formula, system, method, shortest bond from adsorbate Nb to surface Cl [Å], largest change in Nb-Cl bond length on adsorption [Å]
NbCl5/Si(100)-(2×1)-Cl (one Cl bonded to each dimer atom), associative (non-dissociative) adsorption at 0.85 nm⁻², r2SCAN+rVV10, 3.27, 0.048